Compound  Symmetry  Method  Result
ScCuAg2  P4mm  HSE  average DOS within approximately ±0.2 eV of the Fermi level 0.356 states/eV per atom; average Fermi velocity 6.843 10⁵ m/s
orthorhombic ScRhPtAu  Pmmm  rev-vdW-DF2  average DOS within approximately ±0.2 eV of the Fermi level 0.814 states/eV per atom; average Fermi velocity 3.228 10⁵ m/s
tetragonal TiCuAl4  I4/mmm  GGA-PBEsol  average DOS within approximately ±0.2 eV of the Fermi level 0.940 states/eV per atom; G_Hill 44.14 GPa; Hill Young's modulus EH 112.4 GPa; C11 100.8 GPa; C12 74.59 GPa; C13 54.42 GPa
Zr2Ir  I4/mcm  r²SCAN+SOC  average DOS within approximately ±0.2 eV of the Fermi level 1.016 states/eV per atom
cubic HfTi3CN3  Pm-3m  HSE  average DOS within approximately ±0.2 eV of the Fermi level 0.300 states/eV per atom; G_Hill 198.3 GPa; Hill Young's modulus EH 485.8 GPa; C11 583.2 GPa; C12 149.6 GPa; C44 186.9 GPa
hexagonal BaCu2Al  P6_3/mmc  WC  average DOS within approximately ±0.2 eV of the Fermi level 0.557 states/eV per atom
cubic RuPdP  F-43m  r²SCAN  average DOS within approximately ±0.2 eV of the Fermi level 0.382 states/eV per atom; average Fermi velocity 7.427 10⁵ m/s; G_Hill 86.84 GPa; Hill Young's modulus EH 230.9 GPa; C11 450.6 GPa; C12 113.2 GPa
orthorhombic NbWMoSi6  Fmm2  GGA-PBEsol  average DOS within approximately ±0.2 eV of the Fermi level 0.290 states/eV per atom; G_Hill 165.7 GPa; Hill Young's modulus EH 393.8 GPa; νH 0.188; aggregate compressional wave velocity VP 7.686 km/s; aggregate shear-wave velocity VS 4.765 km/s